Mn2Ti3V(PO4)6 (space group P1) by r2SCAN+U => volume 12.4 Å³/atom
YMgSi2 (space group I41/amd) by DFT-r2SCAN => calculated band gap 0.00 eV
MgUF₅ (space group No. 15) by r2SCAN+U => mean Bader basin volume (Mg) 4.5 Å³, mean Bader basin volume (U) 20.2 Å³, mean Bader basin volume (F) 16.8 Å³
Cs₃K₂AgBi₂ (space group No. 166) by r2SCAN shifted to the HSE06 gap + spin-orbit coupling => refractive index at 589 nm (across c) 3.15, refractive index at 589 nm (along c) 3.82
V₂OF₅ (space group No. 7) by r2SCAN+U => nearest neighbours (V–O) 1.64 Å, nearest neighbours (V–F) 1.89 Å
Ba₃Eu₂Si₂N₆ (space group No. 15) by DFT-r2SCAN => formation energy -1.20 eV/atom
Sc₂Pt₂Si (space group No. 15) by DFT-r2SCAN => width of hyperbolic range 0.00 eV, mean interband ε2 from 800 to 2500 nm 42
AgSeS (space group No. 160) by DFT-r2SCAN => colour CIELAB (L*) 61, colour CIELAB (a*) 9, colour CIELAB (b*) 28, colour CIELAB (C*) 30
NaGaH4 (space group Cmcm) by DFT-r2SCAN => gap slope with pressure -6.7 meV/GPa, calculated gap slope with log volume 0.10 eV, hydrostatic bulk modulus 15.5 GPa
La₃Rh₇B₂ (space group No. 139) by DFT-r2SCAN => magnetisation 0.024 T, spin polarisation at Fermi level -15 %
CaIr₂Al₂ (space group No. 127) by DFT-r2SCAN => states at the Fermi level per eV per atom of its element (Ca 3d) 0.15, states at the Fermi level per eV per atom of its element (Ir 5d) 0.29, states at the Fermi level per eV per atom of its element (Al 3p) 0.20
TiNbNi (space group No. 69) by DFT-r2SCAN => shear modulus 58.6 GPa, Young's modulus 158 GPa, Poisson ratio 0.35, density 7.33 g/cm³, hydrostatic bulk modulus 178 GPa, universal anisotropy index 0.80
Ca₂Pt₄Zn₃ (space group No. 64) by DFT-r2SCAN => reflectance (450 nm) 54 %, reflectance (550 nm) 57 %, reflectance (633 nm) 59 %, reflectance (650 nm) 60 %
TiNb₂Se₆ (space group No. 12) by r2SCAN+rVV10 => interband ε2 (3 eV) 5.7, interband ε2 (5 eV) 11
aluminate sodalite Ca₄Al₆O₁₂Te by DFT-r2SCAN => shear modulus 30.7 GPa, Young's modulus 83.0 GPa, Poisson ratio 0.35, density 2.77 g/cm³, hydrostatic bulk modulus 93.5 GPa, universal anisotropy index 0.49
ScTaSn (space group No. 129) by DFT-r2SCAN => Curie temperature 72 K, mean field temperature 122 K, Curie Weiss temperature 122 K, magnon bandwidth 229 meV
Ir₆CuGa₅ (space group No. 65) by DFT-r2SCAN => calculated band gap with spin-orbit coupling 0.00 eV
Rb₂RaU₂O₇ (space group No. 139) by r2SCAN+U => calculated band gap 2.44 eV
NaSr₃FeO₆ (space group No. 167) by r2SCAN+U => nearest neighbours (Fe–O) 1.90 Å, nearest neighbours (Na–O) 2.34 Å, nearest neighbours (Sr–O) 2.54 Å
YSc₃Te₆ (space group No. 11) by r2SCAN+rVV10 => distance to the next valence band 0.19 eV
Sr₃Zn₃Bi (space group No. 176) by DFT-r2SCAN => width of hyperbolic range 0.60 eV, mean interband ε2 from 800 to 2500 nm 17
SbTe2Se6 (space group C2/m) by r2SCAN+rVV10 => interband ε2 (0.5 eV) 21, interband ε2 (0.75 eV) 7.0, interband ε2 (1 eV) 2.5, interband ε2 (1.25 eV) 5.6, interband ε2 (1.5 eV) 8.1, interband ε2 (2 eV) 18
C₆H₁₃Cl₃CoN₂ (space group No. 4) by DFT-HSE06 => calculated least direct gap 4.73 eV
Li4CeY3Se8 (space group R-3m) by DFT-r2SCAN => mean Bader charge (Li) 0.91 e, mean Bader charge (Ce) 1.78 e, mean Bader charge (Y) 1.97 e, mean Bader charge (Se) -1.42 e